First-principles data

According to HSEsol, chalcopyrite CuGaS2 (I-42d) has a magnetic moment per atom of 0.00 Bohr magnetons per atom. According to r2SCAN, MgRhB (Pnma, orthorhombic) has a magnetic moment per atom of 0.00 Bohr magnetons per atom.